At the r2SCAN level, tetragonal intermetallic Zr<sub>3</sub>Ni<sub>12</sub>Ga (P4/mmm, #123) shows a states at the Fermi level per eV per atom of its element (Zr 4d) of 0.13, a states at the Fermi level per eV per atom of its element (Ni 3d) of 0.35, a states at the Fermi level per eV per atom of its element (Ga 4s) of 0.023 and a states at the Fermi level per eV per atom of its element (Ga 4p) of 0.13.

At the r2SCAN level, Hf2V4Ge3C3 (C2/c) shows a states at the Fermi level per eV per atom of its element (Hf 5d) of 0.45, a states at the Fermi level per eV per atom of its element (V 3d) of 1.27, a states at the Fermi level per eV per atom of its element (Ge 4s) of 0.029, a states at the Fermi level per eV per atom of its element (Ge 4p) of 0.19 and a states at the Fermi level per eV per atom of its element (C 2p) of 0.072.

At the r2SCAN level, orthorhombic barium gold silicide (BaAu<sub>4</sub>Si) (Cmcm, #63) shows a states at the Fermi level per eV per atom of its element (Ba 5d) of 0.39, a states at the Fermi level per eV per atom of its element (Au 5d) of 0.069 and a states at the Fermi level per eV per atom of its element (Si 3p) of 0.45.

At the r2SCAN level, rhombohedral yttrium platinum selenide (Y<sub>2</sub>PtSe) (R-3m, #166) shows a states at the Fermi level per eV per atom of its element (Y 4d) of 0.95, a states at the Fermi level per eV per atom of its element (Pt 5d) of 0.088 and a states at the Fermi level per eV per atom of its element (Se 4p) of 0.11.

According to r²SCAN+rVV10, rhombohedral calcium yttrium telluride (CaYTe<sub>2</sub>) (R-3m, #166) has a states at the Fermi level per eV per atom of its element (Ca 3d) of 0.29, a states at the Fermi level per eV per atom of its element (Y 4d) of 1.11, a states at the Fermi level per eV per atom of its element (Te 5s) of 0.004 and a states at the Fermi level per eV per atom of its element (Te 5p) of 0.064.

At the r2SCAN level, monoclinic intermetallic Ag<sub>3</sub>Zn<sub>7</sub>Al<sub>2</sub> (P2/m, #10) shows a states at the Fermi level per eV per atom of its element (Ag 4d) of 0.040, a states at the Fermi level per eV per atom of its element (Zn 3d) of 0.006 and a states at the Fermi level per eV per atom of its element (Al 3p) of 0.31.

According to r2SCAN, hexagonal intermetallic Ca<sub>2</sub>LaZn<sub>6</sub> (P6/mmm, #191) has a states at the Fermi level per eV per atom of its element (Ca 3d) of 0.69, a states at the Fermi level per eV per atom of its element (La 5d) of 1.36, a states at the Fermi level per eV per atom of its element (La 4f) of 0.17 and a states at the Fermi level per eV per atom of its element (Zn 3d) of 0.007.

At the r2SCAN level, ZrTiFe4 (F-43m) shows a states at the Fermi level per eV per atom of its element (Zr 4d) of 0.57, a states at the Fermi level per eV per atom of its element (Ti 3d) of 0.77 and a states at the Fermi level per eV per atom of its element (Fe 3d) of 0.44.